First-principles data

formula & system & functional & remark & length of the new N-Si bond in the product [Å] \\
\hline
a-SiO$_{2}$ (4.1 OH/nm²) & reaction C2H3O2* + NH3 → AcOH + NH2* at a full inhibitor layer of acetic acid (bound by AcOH + OH* → C2H3O2* + H2O; 3.4 per nm²), in-plane cell area 1.45 nm² & r2SCAN+rVV10 & one patch of a glass that a learned potential made; the slab has a lower form & 1.70 \\
4H-SiC(0001), with one H on each top Si atom & reaction Si-H* + aniline → Si-NHPh* + H2, 0.98 nm² cell & r2SCAN+rVV10 & on the hexagonally stacked one of this polytype's two terraces & 1.74 \\